Simulation summary

theta-Al$_{2}$Cu by r2SCAN (remark: doubtful: it includes the strain energy of another functional's geometry) -> formation energy -0.16 eV/atom [observed: formation enthalpy -40.2 kJ/mol (θ)]